First-principles data

a-InGaZnO₄, O atom (bonded to 1 Ga and 3 Zn; 3.14 Å from the defect) at interstitial H (charge +1; as a hydroxyl; nearest metals Ga at 2.5 Å, Ga at 2.6 Å, In at 2.6 Å, Ga at 2.9 Å and Zn at 3.1 Å) | DFT-r2SCAN (remark: not checked against measurements; a learned potential made the glass; without the cell's charged background, about 0.2 eV higher per unit of positive charge; with the core hole its sign may differ) | initial-state O 1s binding-energy shift (relative to its element's mean in the defect-free film): 0.50 eV | initial-state O 1s binding-energy shift (relative to the same atom without the defect): 0.03 eV